[HSE06] beta-Si3N4 (P63/m), interstitial O next to interstitial O, net spin 0 μB at charge -2 and 1 μB at charge -3, in a metastable form at charge -2 (remark: a lower electronic state was found; one charge is never the lowest (negative U); the pair isn't bound at some charges; such energies were too low in their lab check): vertical photoionisation energy for electron release from charge state -3 = 4.81 eV, vertical optical emission energy, defect to valence band, charge -3 before capture = 0.96 eV